DFT results

crystal & case & functional & remark & ¹³C isotropic hyperfine parameter a$_{iso}$ [MHz] & axial component b of the carbon-13 hyperfine tensor (A∥ = a + 2b) [MHz] & Voronoi spin population of the atom [electrons] \\
\hline
cubic diamond (C) & Al-vacancy complex ($\mathrm{Al_{C}}$–$\mathrm{V_{C}}$), charge -2, spin 1/2, about C2h symmetry, nucleus: C with 4 C at 1.53 to 1.55 Å, 2.44 Å from the atom with the most spin, mean of 4 alike & PBEsol on HSE06 geometries & not a gapped ground state in this method & 7.16 & 1.62 & 0.011 \\